Simulation summary

La2Cu2O5 (Pbam), +1.6% biaxial strain in the (100) plane, other dimensions held
functional: HSE06
DOS near E_F (about ±0.4 eV): 0.174 states/eV per atom
E_strained − E_unstrained: 5.307 meV/atom
mean in-plane stress σ_∥ (positive = tensile): 4.145 GPa

Ga₂Al₄As₃N₃ (P3m1)
functional: TASK
DOS near E_F (about ±0.4 eV): 0.038 states/eV per atom